Calculated properties

When gaseous Hf(OtBu)4 (name: tetrakis(tert-butoxo)hafnium) is calculated with B2GP-PLYP-D3(BJ)//ωB97X-D3(BJ) (remark: not checked against measurements; the ion is at best metastable), the adiabatic EA is -0.70 eV and the anion VDE is 1.45 eV.
When gaseous AlH2(nPr) (name: dihydrido(propyl)aluminium) is calculated with PBE0-D3(BJ)//ωB97X-D3(BJ) (remark: not checked against measurements), the adiabatic EA is 0.35 eV and the anion VDE is 0.98 eV.
We ran ωB97M-V//ωB97X-D3(BJ) on gaseous GeH(iBu) (name: hydrido(isobutyl)germanium) (remark: not checked against measurements) and found that its adiabatic EA is 0.80 eV.
When gaseous Hf(NEt2)2 (name: bis(diethylamido)hafnium) is calculated with B2GP-PLYP-D3(BJ)//ωB97X-D3(BJ) (remark: not checked against measurements; spin-contaminated; more diffuse functions might bind the anion more), the adiabatic EA is -0.03 eV and the anion VDE is 0.12 eV.
When gaseous CH2NHMe (name: methylaminomethyl radical) is calculated with ωB97M-V//ωB97X-D3(BJ) (remark: more diffuse functions might bind the anion more; the ion is at best metastable), the adiabatic EA is -0.52 eV.
When gaseous SeMe(iPr) (name: isopropyl(methyl)selenium) is calculated with PBE0-D3(BJ)//ωB97X-D3(BJ) (remark: not checked against measurements; the ion is at best metastable), the adiabatic EA with the anion optimized to a complex of weakly interacting fragments is -0.51 eV and the vertical detachment energy of the anion (weakly bound fragments) is 1.82 eV.
When gaseous Si(iBu)F3 (name: trifluoro(isobutyl)silane) is calculated with PBE0-D3(BJ)//ωB97X-D3(BJ) (remark: this method's mean absolute error is over its lab check's limit; the ion is at best metastable; a dipole-bound anion wouldn't show in this basis), the adiabatic EA is -0.75 eV.
When gaseous FeH(CO)3 (name: tricarbonylhydridoiron) is calculated with r2SCAN-D4//ωB97X-D3(BJ) (remark: not checked against measurements; the double hybrid and the other functionals disagree; a ground state's spin is unsure), the adiabatic EA is 1.93 eV.
When gaseous Mo(Me-amd) (name: (N,N'-dimethylacetamidinato)molybdenum) is calculated with CCSD(T)//ωB97X-D3(BJ) (remark: not checked against measurements; a ground state's spin is unsure), the adiabatic EA is 0.52 eV and the anion VDE is 0.77 eV.
We ran r2SCAN-D4//ωB97X-D3(BJ) on gaseous In(NMe2) (name: (dimethylamido)indium) (remark: not checked against measurements; more diffuse functions might bind the anion more) and found that its adiabatic EA is 0.30 eV and its anion VDE is 0.29 eV.
When gaseous Hf(NMe2)2(NEtMe) (name: bis(dimethylamido)(ethylmethylamido)hafnium) is calculated with PBE0-D3(BJ)//ωB97X-D3(BJ) (remark: not checked against measurements; more diffuse functions might bind the anion more), the adiabatic EA is 0.08 eV and the anion VDE is 0.15 eV.
We ran B2GP-PLYP-D3(BJ)//ωB97X-D3(BJ) on gaseous NCl (name: nitrogen monochloride) (remark: not checked against measurements; the ion is at best metastable) and found that its adiabatic EA is 0.63 eV and its anion VDE is 0.80 eV.
When gaseous Al(OH)3 (name: trihydroxoaluminium) is calculated with CCSD(T)//ωB97X-D3(BJ) (remark: not checked against measurements; the ion is at best metastable), the adiabatic EA is 0.02 eV and the anion VDE is 0.92 eV.
When gaseous SiHMeCl (name: chlorohydrido(methyl)silicon) is calculated with ωB97M-V//ωB97X-D3(BJ), the adiabatic EA is 1.71 eV.
We ran PBE0-D3(BJ)//ωB97X-D3(BJ) on gaseous Ni(CO)4 (name: tetracarbonylnickel) (remark: not checked against measurements; the ion is at best metastable) and found that its adiabatic EA is 0.28 eV and its anion VDE is 1.09 eV.
When gaseous GeH2MeCl (name: chloro(methyl)germane) is calculated with PBE0-D3(BJ)//ωB97X-D3(BJ) (remark: not checked against measurements; the ion is at best metastable; a dipole-bound anion wouldn't show in this basis), the adiabatic EA is 0.00 eV.